First-principles data

formula & symmetry & system & method & remark & result & measured \\
\hline
ordered Zn$_{0.5}$Hg$_{0.5}$Te(11$\bar{2}$0) & R3m & d$_{slab}$ = 11.3 Å & DFT (PBE) & - & average nearest-neighbor distance ⟨d$_{NN}$⟩ 2.698 Å; geometric slab thickness excluding atomic radii 9.770 Å; shortest nearest-neighbor distance 2.625 Å & - \\
matlockite-type BaFCl(100) & P4/nmm & d$_{slab}$ = 11.1 Å & DFT (PBE) & - & average nearest-neighbor distance ⟨d$_{NN}$⟩ 2.796 Å; geometric slab thickness excluding atomic radii 9.023 Å; shortest nearest-neighbor distance 2.536 Å & - \\
L10-ordered MnGa(110) & - & d$_{slab}$ = 9.4 Å & DFT (PBEsol) & - & average nearest-neighbor distance ⟨d$_{NN}$⟩ 2.584 Å; geometric slab thickness excluding atomic radii 7.919 Å; shortest nearest-neighbor distance 2.555 Å & - \\
alpha-WSi$_2$(001) & - & d$_{slab}$ = 11.7 Å & DFT (PBE) & - & density of electronic states g(E) within roughly 0.2 eV on either side of the Fermi level 0.490 states/eV per atom & - \\
SbGaSe$_2$Te & C2/m & - & PBE+D3(BJ) & - & formation energy -0.2 eV atom⁻¹ & - \\
Ca$_2$ZrTiO$_6$ & I4/m & - & DFT (PBEsol) & doubtful: it includes the strain energy of another functional's geometry & formation energy -3.3 eV atom⁻¹ & - \\
CaCu5-type LaNi$_5$ & - & - & DFT-LDA & doubtful: it includes the strain energy of another functional's geometry & formation energy -0.3 eV atom⁻¹ & formation enthalpy = -158.9 kJ/mol (CaCu5 type) \\
CaMg3F8 & Pm-3m & - & DFT (PBE) & doubtful: it includes the strain energy of another functional's geometry & ΔH$_{mix}$ relative to CaF$_2$ (Fm$\bar{3}$m) and MgF$_2$ (Fm$\bar{3}$m) 35.54 meV per atom & - \\
wurtzite HgTe(10$\bar{1}$0) & - & d$_{slab}$ = 16.0 Å & DFT (PBEsol) & - & conduction band minimum below the vacuum level 4.6 eV & HgTe (F-43m): electron affinity = 5.5 eV \\
Cs$_5$Sr$_2$Sb$_3$ & I4/mmm & - & DFT (PBEsol) & - & wavenumber of the lowest-lying optical phonon at the Brillouin zone centre (negative if imaginary) 23.34 cm⁻¹ & - \\
Ti$_3$S$_4$(0001) & P6$_3$/m & d$_{slab}$ = 8.4 Å & DFT (PBEsol) & - & work function φ 4.5 eV & - \\
SiGe & P3m1 & P substituting for Si, 1 in 18 & DFT (PBE) & - & lattice constant a 3.945 Å; cell length c 6.513 Å; mean distance between the dopant and its 4 nearest neighbours 2.413 Å; relative change in volume per atom 0.044 % & - \\
CdHg2STe2 & P3m1 & - & PET-MAD-S 1.6 (machine-learned potential) & - & atomic volume 32 Å^3/atom & - \\
TlGaGe$_2$Te$_2$ & R3m & neutral Te vacancy defect (Vac$_{\mathrm{Te}}$) (next to 3 Tl), 24 atoms/cell & PBE+D3(BJ) & - & average outward displacement of the defect's nearest neighbors -0.201 Å; maximum atomic displacement in the host lattice 1.191 Å & - \\
LiO$_4$I & I4$_1$/a & 2D form, 2 layers thick & PBE+D3(BJ) & - & ionization potential (IP) 8.4 eV & - \\
Ni$_2$CuZn$_3$(110) & P4/mmm & d$_{slab}$ = 7.6 Å & DFT (PBEsol) & - & work function φ 4.7 eV & - \\